First-principles data

| Compound | Space group | System | Method | Remark | Result |
|---|---|---|---|---|---|
| Cu2FeSnTe4 | I-42m | - | Boltzmann equation in r2SCAN | without scattering by electrons or spins | κ_L,max/κ_L,min at room temperature (r2SCAN, BTE) 1.09; lowest directional κ_L at room temperature (r2SCAN, phonon BTE) 9.28 W/(m K); lattice thermal conductivity (κ_xx + κ_yy + κ_zz)/3 at room temperature (r2SCAN, BTE) 9.83 W/(m K) |
| Mn2CoB2 | P4/mbm | - | r²SCAN | - | modulus of elasticity in shear 160 GPa; Young's modulus E 386 GPa |
| YSb3S6 | P21/m | - | r2SCAN+rVV10 | - | mass density 4.55 g/cc; energy above the convex hull of competing phases 46 meV per atom; cohesive energy per atom 3.92 eV per atom |
| Fe6Co | R-3m | (01-12) surface | r²SCAN | - | surface formation energy 2.6 J/m² |